Computed values

formula & case & functional & remark & log10 of the net rate per site in s⁻¹, ignoring competing reactions (150 °C) & log10 of the net rate per site in s⁻¹, ignoring competing reactions (250 °C) & log10 of the net rate per site in s⁻¹, ignoring competing reactions (350 °C) \\
\hline
amorphous HfO2 surface with an OH density of 6.7 nm⁻² & reaction Hf(NMe2)4 → HfC8H24N4(H)* (in which the surface's O-H bond parts, with what it took from the surface in brackets; Hf(NMe2)4 = tetrakis(dimethylamido)hafnium) at a full inhibitor layer of benzotriazole (bound by benzotriazole + OH* → C6H4N3* + H2O; 4.2 per nm²), 1.19 nm² cell, gas at 10 Pa & transition-state theory on rev-vdW-DF2//r2SCAN+rVV10 & not checked against measurements; a product has no bond to the surface, and might desorb; includes a rearrangement of the surface; one patch of a glass that a learned potential made; other bonds change too; the inhibitors move aside, over an unknown barrier; with estimated vibrations & -27.9 & -23.6 & -20.7 \\